Calculated properties

Y4MnIn [No. 12] / r2SCAN meta-GGA / modulus of the indium nuclear quadrupole coupling e²Qq/h: 53.2 MHz / highest-frequency In NQR line: 8.47 MHz
LaCu2SbAs [No. 129] / r2SCAN meta-GGA / modulus of the antimony nuclear quadrupole coupling e²Qq/h: 24.6 MHz / highest-frequency Sb NQR line: 7.38 MHz / principal component of the electric field gradient at the arsenic site: -12.4 ×10²¹ V/m² / As-site field-gradient asymmetry parameter: 0.00 / modulus of the arsenic nuclear quadrupole coupling e²Qq/h: 93.6 MHz / highest-frequency As NQR line: 46.8 MHz
Fr3VOF5 [I4mm] / r²SCAN+U / modulus of the oxygen nuclear quadrupole coupling e²Qq/h: 1.55 MHz / highest-frequency O NQR line: 0.464 MHz
LiAlP4O12 [No. 60] / r2SCAN meta-GGA / modulus of the aluminum nuclear quadrupole coupling e²Qq/h: 2.07 MHz / highest-frequency Al NQR line: 0.598 MHz
La2Ir4GeP3 [No. 115] / r2SCAN meta-GGA / modulus of the germanium nuclear quadrupole coupling e²Qq/h: 39.1 MHz / highest-frequency Ge NQR line: 6.51 MHz
Ra3MnThS6 [No. 167] / r²SCAN+rVV10 / modulus of the sulfur nuclear quadrupole coupling e²Qq/h: 2.63 MHz / highest-frequency S NQR line: 1.36 MHz
Li2ZrF6 [C2/c] / r2SCAN meta-GGA / modulus of the zirconium nuclear quadrupole coupling e²Qq/h: 38.9 MHz / highest-frequency Zr NQR line: 11.3 MHz
BaNiRhAs2 [No. 119] / r2SCAN meta-GGA / modulus of the nickel nuclear quadrupole coupling e²Qq/h: 6.42 MHz / highest-frequency Ni NQR line: 3.21 MHz / principal component of the electric field gradient at the rhodium site: 2.10 ×10²¹ V/m² / Rh-site field-gradient asymmetry parameter: 0.00 / principal component of the electric field gradient at the arsenic site: 1.01 ×10²¹ V/m² / As-site field-gradient asymmetry parameter: 0.33
La2Rh5Cu2Sb [No. 127] / r2SCAN meta-GGA / modulus of the copper nuclear quadrupole coupling e²Qq/h: 35.1 MHz / highest-frequency Cu NQR line: 18.1 MHz / principal component of the electric field gradient at the antimony site: 5.34 ×10²¹ V/m² / Sb-site field-gradient asymmetry parameter: 0.00 / modulus of the antimony nuclear quadrupole coupling e²Qq/h: 70.2 MHz / highest-frequency Sb NQR line: 21.1 MHz
La6Ge2Te3S [No. 12] / r²SCAN+rVV10 / modulus of the sulfur nuclear quadrupole coupling e²Qq/h: 1.44 MHz / highest-frequency S NQR line: 0.726 MHz
Pt2ZrGe [No. 63] / r2SCAN meta-GGA / modulus of the germanium nuclear quadrupole coupling e²Qq/h: 5.20 MHz / highest-frequency Ge NQR line: 0.862 MHz
MnNb2O6 (manganese(II) niobate) [No. 12] / r²SCAN+U / modulus of the niobium nuclear quadrupole coupling e²Qq/h: 47.5 MHz / highest-frequency Nb NQR line: 7.59 MHz